DFT results

r²SCAN+rVV10 run on a-Si3N4 with 4.3 NH2/nm² and 4.3 NH/nm², tetrakis(dimethylamido)titanium adsorbed on a full inhibitor layer of acetylacetone (enol) (bound by Hacac + NH2* → C5H7O2* + NH3; 3.4 per nm²), less one molecule per cell,, 1.16 nm² cell (remark: not checked against measurements; one patch of a glass that a learned potential made; the slab has a lower form) finished: molecular adsorption energy (negative if bound) = -0.66 eV
r²SCAN run on Zn substituting for Al at the Σ5 (310)[001] symmetric tilt grain boundary in CsCl-type RuAl, one solute atom per 0.84 nm² (remark: not checked against measurements) finished: energy change on moving the solute from a substitutional site in bulk RuAl to the most stable segregation site = -0.69 eV
r²SCAN run on MgLaSi2 (#141), r2SCAN structure finished: a-axis ρ₀λ figure of merit in the constant-mean-free-path approximation = 27.3 ×10⁻¹⁶ Ω m², ρλ along the c axis at constant λ = 58.0 ×10⁻¹⁶ Ω m², ρλ (constant λ, from direction-averaged σ) = 33.1 ×10⁻¹⁶ Ω m²
ωB97M(2)//PBE0-D3(BJ) run on gas-phase reaction ZrMe4 + H2O → ZrMe3(OH) + CH4 (remark: not checked against measurements) finished: 298 K reaction enthalpy = -192.9 kJ/mol
B2GP-PLYP-D3(BJ)//ωB97X-D3(BJ) run on gaseous TiBr2, name: titanium dibromide (remark: not checked against measurements; spin-contaminated) finished: vertical electron affinity EA_v = 1.20 eV
RPBE//r²SCAN+rVV10 run on Si(111) with one H bonded to every outermost Si atom, etch step (*Si)SiCl3 + Cl(g) → *Si• + SiCl4(g) (Cl• breaking the last Si-Si back bond; once the site has reacted with 2 HCl), 1.15 nm² cell (remark: r2SCAN+rVV10 missed its lab check on barriers; a barrierless path may exist; its electronic state is in doubt; semilocal DFT tends to lower or remove radicals' barriers; the path was followed in a higher electronic state; without the halogen atom's spin-orbit coupling) finished: ΔETS (relative to the separated reactants) = 0.12 eV
harmonic transition-state theory on rev-vdW-DF2 run on HCOOH(a) → COOH(a) + H(a) on the Co(0001) facet (remark: this method missed its lab check on barriers; the barrier may be far too high, as the path may not begin at the reactant's lowest pose) finished: log10 of the forward rate constant in s⁻¹ at 200 °C = 8.7, log10 of the forward rate constant in s⁻¹ at 300 °C = 9.3, log10 of the forward rate constant in s⁻¹ at 400 °C = 9.7, log10 kb (s⁻¹ per site, unit coverages) at 300 °C = 5.2, base-10 logarithm of the reactive sticking coefficient at 300 °C = -1.6
ωB97M-V/SMD//B3LYP-D4 run on first transition state in the aqueous cleavage of the Si-H bond of Si-H on the dimer of a nine-atom cage cut from Si(100) and capped with H (a cluster model of silicon) by water, 3 further explicit waters, in pure water, associative path; at this point: Si-O forms and 2 H transfers finished: Wiberg bond index (WBI) for the Si-H bond to the departing group = 0.89, q_IAO(central Si) = 0.38 e, IAO atomic charge on the departing H atom = -0.14 e, Wiberg bond index of the forming Si–O bond = 0.34
ωB97X-D3(BJ) run on gaseous Mo(C2Me2)(CO)4⁻, doublet, anion of: (2-butyne)tetracarbonylmolybdenum finished: Mo Hirshfeld charge = 0.25 e, Hirshfeld charge on the 2-butyne ligand = -0.35 e, lowest sum of C and O Hirshfeld charges within one carbonyl ligand = -0.29 e, highest sum of the C and O Hirshfeld charges within one carbonyl ligand = -0.16 e, Hirshfeld spin density on Mo = 0.33, Hirshfeld spin population on the 2-butyne ligand = 0.14
RPBE-D3//r²SCAN+rVV10 run on AlMe2(OiPr) adsorbed on bare anatase TiO2(101), coverage 0.86 per nm², intact (remark: not checked against measurements; counts from the monomer, though the vapour can be largely dimers) finished: adsorption energy, negative when adsorption is favourable = -2.32 eV
PBEsol ΔSCF on r²SCAN+rVV10 geometries run on bare (010) surface of NiSi (space group Pnma, b < a and b < c), surface Ni atom (bonded to 5 Si, and to C of the adsorbate; 0.2 Å above the adsorbate-free surface's top heavy atom) beside reacted Mo(CO)6 (split into C5MoO5 (on Ni and Si) and CO (on Ni)), coverage 0.89 per nm² (remark: its lab check passed, but had no case like this; the thin slab distorts; the surface is metastable, as it has a lower form; other products may be lower) finished: Ni 2p3/2 binding energy shift relative to the substrate peak = -0.20 eV
LDA run on monoclinic (P21/c) Hf0.5Zr0.5O2 with S on 3.12% of the anion sites, stress-free, one quasi-random Hf16Zr16O62S2 cell (remark: not checked against measurements) finished: average ion-clamped dielectric constant ε∞ = 5.44
ωB97M-V//ωB97X-D3(BJ) run on the gas-phase dissociative electron attachment e⁻ + HfCl3(NiPr2) → HfCl2(NiPr2)⁻ + Cl (remark: not checked against measurements) finished: 0 K thermochemical threshold energy = 4.60 eV
rev-vdW-DF2//r²SCAN+rVV10 run on hydroxylated (101) face of α-cristobalite (SiO2) bearing 4.9 Q³ silanols per nm², etch step (*O)3SiF + HBr(g) → (*O)2SiBrF + *OH (HBr breaking the Si-O back bond), 1.63 nm² cell (remark: not checked against measurements) finished: adsorption energy of the pre-reaction complex (negative if exothermic) = -0.29 eV, ΔE (separated reactants → product) = 0.86 eV, reaction energy E_rxn of product formation at the best site located, referenced to infinitely separated reactants = 0.15 eV
LAK ΔSCF on r²SCAN geometries run on amorphous In-Ga-Zn oxide (In:Ga:Zn = 1:3:2), Ga atom (with a share of the trapped electrons; neighbours O at 1.88, 1.90 and 1.94 Å; nearest metal Ga at 2.51 Å; 1.44 Å from the defect) at an O vacancy (charge 0; the missing O was bonded to 1 In and 3 Ga; nearest metals Ga at 1.4 Å, Ga at 1.5 Å, Ga at 2.4 Å, In at 2.4 Å and Ga at 3.2 Å) (remark: not checked against measurements; a learned potential made the glass) finished: Ga 2p XPS binding energy shift vs. the mean over Ga atoms in the defect-free film = -0.18 eV
rev-vdW-DF2//r²SCAN+rVV10 run on a-HfO2 with a surface OH coverage of 6.7 per nm², reaction O-H* + Hf(MeCp)2Me(OMe) → O-Hf(MeCp)2Me* + MeOH (Hf(MeCp)2Me(OMe) = methoxo(methyl)bis(methylcyclopentadienyl)hafnium) at a full inhibitor layer of (dimethylamino)trimethylsilane (bound by SiMe3(NMe2) + H* → SiC3H9* + C2H7N; 2.5 per nm²), 1.19 nm² cell (remark: not checked against measurements; a surface atom is drawn up, over an unknown barrier; an unconfirmed saddle; one patch of a glass that a learned potential made) finished: saddle-point energy relative to the isolated reactants = 1.62 eV, activation barrier from the adsorbed state = 2.29 eV, ΔETS = ETS(with inhibitor) − ETS(without inhibitor), best site on each surface = 2.11 eV
rev-vdW-DF2//r²SCAN+rVV10 run on clean Mo(110), full inhibitor layer of acetylacetone (enol) (bound by Hacac → C5H7O2* + ½ H2), 1.54 nm² cell, 3.3 molecules per nm² (remark: r2SCAN+rVV10 missed its lab check on layers' densities and losses; this form may be reached only by further steps) finished: mean reaction energy, ΔE_rxn, per molecule = -2.48 eV, reaction energy for reinstating the most weakly bound molecule in the layer = -1.25 eV
PBEsol on r²SCAN+rVV10 geometries run on substrate-free alpha-Al2O3 film (R-3c corundum) with (01-12) orientation and 8 layers of cations, indexed on a 4.8 × 4.8 × 13.0 Å cell, 2×2 cell, bare, doped with 1 Y for Al per 97 Å² cell, dopants in the second cation layer (remark: not checked against measurements) finished: solution energy (taking up bixbyite Y2O3 and giving off corundum) = 1.667 eV per Y, change in the vacuum level difference across the slab relative to the undoped slab (surface closer to the dopants minus surface farther away) = 0.07 eV
r²SCAN+rVV10//rev-vdW-DF2 run on CH3C* + O* -> CH2C* + OH* on Pt (111) (remark: not checked against measurements) finished: ΔE of reaction with adsorbates at infinite separation = 0.32 eV
r²SCAN run on additional F atom in a-TiSi, in one cell, at the highest saddle of the easiest endless path, with nearby atoms Ti 1.97, Si 2.22, Ti 2.33 Å away (remark: a learned potential made the glass) finished: partial charge on fluorine from Bader analysis = -0.85 e, partial atomic volume Ω_F (rough estimate) = 13.0 Å^3, largest shift in a host atom's position (one silicon atom) = 1.33 Å
r²SCAN+rVV10 run on tetragonal-phase (P4mm) PbTiO3(001) with RuO2-terminated SrRuO3(001) top and bottom contacts shorted together, 13 cation planes thick, ending in PbO, cubic perovskite SrRuO3 strained to fit the film, abrupt single-domain model, at the interface that the polarization points away from (remark: not checked against measurements) finished: interplanar distance from the film's interfacial cation layer to the nearest electrode plane = 2.28 Å, vertical buckling in the electrode's terminating layer at the interface = 0.11 Å, electrode Bader charge (half nearest the interface) = -0.04 e/nm², average Bader charge per O atom in the film's outermost O layer = -1.11 e, signed distance from the film's outermost cation plane to its outermost oxygen atom (outward positive) = 0.26 Å
scalar-relativistic PBE0 run on isolated O⁰–Pd⁰ atom pair, lowest electronic state found, classical scattering by the repulsive part of the potential, by centre-of-mass energy (remark: not checked against measurements) finished: σMT(E = 100 eV) = 2.62 Å², σMT(E = 300 eV) = 1.59 Å², σMT(E = 1000 eV) = 0.826 Å², σMT(E = 3000 eV) = 0.378 Å²
BEEF-vdW on rescaled rev-vdW-DF2 geometries run on inward diffusion of C at the Ta(110) surface, 1.6 C atoms/nm², from its most stable site up to 2.15 Å deep to that 2.15 to 4.3 Å deep finished: overall activation energy (no ZPE) = 1.87 eV
ωB97M-V/SMD//B3LYP-D4 run on second intermediate for Si-N bond breaking in wet etching of silicon nitride by aqueous OH⁻ (cluster model Si(NH2)(OH)2-NH2), 3 further explicit waters, etchant at 1 mol/L, associative path; at this point: adduct finished: Wiberg bond index (WBI) for the Si-N bond to the departing group = 0.80, q_IAO(central Si) = 1.80 e, IAO atomic charge on the departing N atom = -1.05 e